Calculations on InGaZnO4 (R3m) with Sc on 6.25% of the In sites (7.7×10²⁰ cm⁻³) (crystal with Ga and Zn in separate layers, periodic array of neutral dopants, at the undoped r2SCAN lattice, no spin-orbit coupling) with TASK on r2SCAN geometries (remark: not checked against measurements) yield an Ω_cell × rms electron–dopant matrix element Mkk′ for k and k′ 0.60 Å⁻¹ apart at 1.09 eV from the band edge of 63 eV Å³.
With r2SCAN, we obtain for ZnO (space group P63mc) doped with 2.6×10²¹ cm⁻³ Si (6.25% of the Zn sublattice) (periodic array of neutral dopants, at the undoped r2SCAN lattice, no spin-orbit coupling) (remark: not checked against measurements) an Ω_cell × rms electron–dopant matrix element Mkk′ for k and k′ 0.60 Å⁻¹ apart at 1.05 eV from the band edge of 50 eV Å³.
With LAK on r2SCAN geometries, we obtain for As-doped 3C-SiC (F-43m) with 3.7% of the C sites substituted (1.8×10²¹ cm⁻³) (periodic array of neutral dopants, at the undoped r2SCAN lattice, no spin-orbit coupling) (remark: not checked against measurements) an Ω_cell × rms electron–dopant matrix element Mkk′ for k and k′ 0.96 Å⁻¹ apart at 0.89 eV from the band edge of 84 eV Å³.
Calculations on the P-4m2 phase of Si3Ge with arsenic substituted for 0.694% of its silicon atoms (2.5×10²⁰ dopants per cm³) (ordered alloy, periodic array of neutral dopants, site beside 2 Si and 2 Ge, at the undoped r2SCAN lattice, site symmetry mm2, no spin-orbit coupling) with TASK on r2SCAN geometries (remark: not checked against measurements; another form is close in energy, and other methods may prefer it) yield an Ω_cell × rms electron–dopant matrix element Mkk′ for k and k′ 0.38 Å⁻¹ apart at 0.18 eV from the band edge of 56 eV Å³.